| formula | system | theory | remark | isotropic hyperfine parameter a for ²⁷Al [MHz] | ²⁷Al dipolar hyperfine coupling b (A∥ = a_iso + 2b) [MHz] |
|---|---|---|---|---|---|
| wurtzite AlN | Hf–Hf complex (HfAl–HfAl), charge -1, spin 1/2, about Cs symmetry, nucleus: Al with 4 N at 1.85 to 1.91 Å, 3.34 Å from the atom with the most spin, mean of 2 alike | DFT-HSE06 | the isotropic part lacks core polarization | 4.29 | 0.29 |
| θ-Al2O3 | N–F complex (NO–FO), charge -1, spin 1/2, on the O site with 3 Al at a mean 1.83 Å and the O site with 4 Al at a mean 1.93 Å, about C1 symmetry, nucleus: Al with 6 O at 1.78 to 2.04 Å, 3.23 Å from the atom with the most spin | DFT-HSE06 | this charge is never the stable one; the isotropic part lacks core polarization | 80.7 | 2.79 |